DFT results

adsorbed N₂H₄ on Mo(110) with preadsorbed CO at 12.5 per nm², 1.12 nm² surface supercell; rev-vdW-DF2; minimum adsorbate–surface N–Mo distance: 2.28 Å; d(N–H) in the adsorbate: 1.03 Å; adsorbate N–N bond length: 1.46 Å